Simulation summary

half-Heusler ZrRhSb, lead-on-antimony substitution, x_Pb = 25% | LAK | computed widest DOS gap near the Fermi level EF: 1.272 eV | computed electronic gap between occupied and empty levels: 0.000 eV